Crystal  Symmetry  System  Method  Remark  Result
diamond cubic Si  Fd-3m  interstitial Sc, net spin 0 μB at charge +3 and 1 μB at charge +2  DD-r2SCAN  such values missed their lab check  Franck–Condon relaxation energy in charge state +3 after a vertical transition from charge state +2 0.06 eV; SHR in charge state +3, from the geometry of charge state +2 2.0; ħω_eff, charge state q = +3, along the +3/+2 configuration coordinate 30 meV; Franck–Condon relaxation energy in charge state +2 after a vertical transition from charge state +3 0.06 eV; SHR in charge state +2, from the geometry of charge state +3 1.9; ħω_eff, charge state q = +2, along the +3/+2 configuration coordinate 30 meV
monoclinic hafnium(IV) oxide  -  Hf(i) center, net spin 0 μB at charge 0 and 1 μB at charge -1  DD-r2SCAN  a lower electronic state was found; such values missed their lab check  Franck–Condon relaxation energy in charge state 0 after a vertical transition from charge state -1 0.74 eV; SHR in charge state 0, from the geometry of charge state -1 45; ħω_eff, charge state q = 0, along the 0/-1 configuration coordinate 11 meV; ħω_eff, charge state q = -1, along the 0/-1 configuration coordinate 17 meV
alpha-aluminum(III) oxide  -  Ru(Al) center, net spin 1 μB at charge -4 and 0 μB at charge -5  DFT-HSE06  one charge is never the lowest (negative U); an unsure charge correction; such values missed their lab check  Franck–Condon relaxation energy in charge state -4 after a vertical transition from charge state -5 1.30 eV; SHR in charge state -4, from the geometry of charge state -5 23; ħω_eff, charge state q = -4, along the -4/-5 configuration coordinate 46 meV; Franck–Condon relaxation energy in charge state -5 after a vertical transition from charge state -4 1.32 eV; SHR in charge state -5, from the geometry of charge state -4 23; ħω_eff, charge state q = -5, along the -4/-5 configuration coordinate 47 meV
alpha-quartz SiO2  P3221  C on O's site, net spin 1 μB at charge +1 and 2 μB at charge 0, in a metastable form at charge 0  DFT-HSE06  one charge is never the lowest (negative U); from an extrapolated curve; such values missed their lab check  Franck–Condon relaxation energy in charge state 0 after a vertical transition from charge state +1 2.83 eV
β-trisilicon tetranitride  P63/m  H(i) center, net spin 0 μB at charge +1 and 1 μB at charge 0, in a metastable form at charge +1  HISS  a lower electronic state was found; one charge is never the lowest (negative U); such values missed their lab check  Franck–Condon relaxation energy in charge state +1 after a vertical transition from charge state 0 4.81 eV
4H-SiC  P63mc  F on C's site, on the quasi-cubic site of C, net spin 0 μB at charge +3 and 1 μB at charge +2, in a metastable form at charge +3  DD-r2SCAN  one charge is never the lowest (negative U); such values missed their lab check  Franck–Condon relaxation energy in charge state +3 after a vertical transition from charge state +2 0.82 eV; SHR in charge state +3, from the geometry of charge state +2 24; ħω_eff, charge state q = +3, along the +3/+2 configuration coordinate 31 meV; Franck–Condon relaxation energy in charge state +2 after a vertical transition from charge state +3 0.43 eV; SHR in charge state +2, from the geometry of charge state +3 11; ħω_eff, charge state q = +2, along the +3/+2 configuration coordinate 33 meV
wurtzite GaN  P63mc  interstitial Ru, net spin 1 μB at charge +1 and 0 μB at charge 0, in a metastable form at charge 0  DFT-HSE06  one charge is never the lowest (negative U); one charge would lose its carrier to a band; from an extrapolated curve; such values missed their lab check  Franck–Condon relaxation energy in charge state 0 after a vertical transition from charge state +1 1.22 eV; SHR in charge state 0, from the geometry of charge state +1 61